Calculated properties

1. Ca3Sb4 in Fdd2: r2SCAN+rVV10 number of electrons in occupied 5s states per Sb atom 1.8, band center ε_5s − E_F of occupied Sb states -9.03 eV, number of electrons in occupied 5p states per Sb atom 4.1, band center ε_5p − E_F of occupied Sb states -2.25 eV
2. C18H13Br2Cl in C2: r2SCAN+rVV10 ΔE_hull 148 meV/atom, cohesion energy 5.11 eV atom⁻¹, ρ 1.80 g/cm³
3. Sr2RhIrO6 in C2/m: r2SCAN maximum ρλ over the transport axes 592 ×10⁻¹⁶ Ω m², spin polarization P of the electric current -99 %
4. Cu2ZrCa in P4/mmm: r2SCAN mean Bader atomic volume of calcium 14.9 Å³, mean Bader atomic volume of zirconium 15.8 Å³, mean Bader atomic volume of copper 23.8 Å³